Computed values

With r2SCAN, we obtain for Cs4Br3I [Cmmm] (remark: without LO-TO splitting) a highest zone-center phonon frequency of 80 cm-1.
Calculations on rhombohedral SrAg₂Cu [R3m] with PBEsol yield a phonon-limited resistivity at 300 K of 10.8 μΩ cm.